Simulation summary

According to r²SCAN+D3(BJ), 1T-SiTe2 [P-3m1] (-1% uniaxial strain along [11-20]) has an avg. transverse strain ε_T of 0.366 %.
At the DFT (r2SCAN) level, Ga₂AlNP₂ [I4̄m2] (+3% strain applied along the [001] axis) shows an avg. transverse strain ε_T of -0.918 %.